Simulation summary

Crystal  Symmetry  System  Method  Result
SrCuMnGe2  I-4m2  (100) surface, 4.2 Å film  r2SCAN  total magnetic moment per atom 0.80 μB/atom
Co3Ni5  Pmm2  neutral Ni vacancy (site 2 of 5), 32-atom cell, Co-rich  PBEsol  energy of formation 1.63 eV
TiMo2TaSi4  Pmm2  neutral v_{Si} center (next to 4 Mo, 6 Si, 1 Ta and 1 Ti), 32-atom cell  MS-B86bl  density of states within about 0.4 eV of the Fermi energy 0.531 states/eV per atom
La6RhSn2  P-62m  (10-10) surface, 14.7 Å film  r2SCAN  surface energy σ 0.82 J/m²